We ran PET-OMat-S (machine-learned potential) on Pt4Au3 (space group R3m) (+2% uniaxial strain along [0001]) and found that its average volume per atom is 16.6 Å3/atom.